First-principles data

[r²SCAN+rVV10] trimethyl(pyrrolidino)silane adsorbed on Ru(0001), with a quarter layer of O in hcp hollows (2×2), coverage 0.99 per nm², intact (remark: not checked against measurements): E_ads (negative for stable adsorption) = -1.44 eV
[r²SCAN + T-matrix and Boltzmann transport] zinc-blende InP, hafnium dopant on an indium site, charge +1, no free-carrier scattering, 1e20 defects/cm³ (remark: this method missed its lab check on dopants that give free carriers; the defect's scattering is probably a little low): lattice thermal conductivity (T = 300 K, boundary mean free path Λ_b = 20 nm) = 4.27 W/m·K, lattice thermal conductivity (T = 300 K, boundary mean free path Λ_b = 100 nm) = 10.1 W/m·K, lattice thermal conductivity (T = 300 K, boundary mean free path Λ_b = 1000 nm) = 20.0 W/m·K